Calculated properties

BiAl(BO3)2 (space group C2) by hybrid DFT (HSE06) → calculated E$_g$^dir 5.92 eV, calculated band gap with SOC 5.22 eV, density 4.07 g/cm3, energy above the convex hull of competing phases 8 meV/atom
palmierite-type Ba3Nb2O8 (space group R-3m) by hybrid DFT (HSE06) → calculated energy gap 6.14 eV
orthorhombic Zn$_3$TeS$_2$ (space group Imm2) by hybrid DFT (HSE06) → formation energy from the elements -0.81 eV/atom
monoclinic LaNd$_3$Ga$_4$O$_{12}$ (space group Pm) by the study of doping limits (r²SCAN, against HSE06's band edges) → n-type dopability limit below the conduction-band minimum (CBM) 1.09 eV, Fermi-level limit for hole doping, measured upward from the top of the valence band 1.15 eV
tetragonal Ag$_8$Au (space group I4/mmm) by r²SCAN+rVV10, with faces that a learned potential relaxed and DFT didn't → formation energy of a 5 nm nanoparticle from MLIP-relaxed slabs (no DFT relaxation) 0.146 eV/atom
CaSiH (space group R-3m), (0001) surface by DFT (r2SCAN) (remark: on (0001), next to Ca and Si) → dissociative adsorption barrier of gas-phase H$_2$ (r2SCAN) 0.371 eV, r2SCAN saddle-point energy for H$_2$ dissociation 0.37 eV
NaLuS2 (space group R-3m) by PBEsol, at the ground state's structure → estimated depth of the Ce³⁺ 5d level below the conduction band edge 0.35 eV
scheelite-type zirconium germanate by DFT (r2SCAN) → formation energy from the elements -2.80 eV/atom